H/Ni(110) with 17.7 H atoms nm⁻² adsorbed on the originally clean surface, 0.68 nm² cell by r²SCAN+rVV10 (remark: from a provisional projection; its electronic state is in doubt) -> mean ICOHP of the intact Ni–Ni back bonds before modification, for surface Ni bonded to 1 H of the added atoms -1.05 eV, ⟨ICOHP⟩ of intact Ni–Ni backbonds, after modification, surface Ni with 1 added H -0.98 eV